Simulation summary

formula  case  functional  remark  common logarithm of the fraction of sites occupied by the intact molecule at equilibrium at 250 °C, disregarding reactions
amorphous SiO2 with 4.1 OH/nm²  trimethylaluminium adsorbed, A = 1.45 nm², P = 10 Pa  transition-state theory on optB88-vdW//r2SCAN+rVV10  not checked against measurements; one patch of a glass that a learned potential made; the slab has a lower form  -4.3